When GeSi₅N₈ [Pm, No. 6] ((001)-plane biaxial strain: -2%) is calculated with PBEsol (remark: doubtful), the energy relative to the unstrained cell is 12.35 meV/atom.
We ran GFN1-xTB (tight binding) on Ga₅P₂As₂Sb [R3m, No. 160] ((101̄0)-plane biaxial strain: -2.4%) and found that its energy relative to the unstrained cell is 10.07 meV/atom and its mean in-plane stress, positive in tension is -2.884 GPa.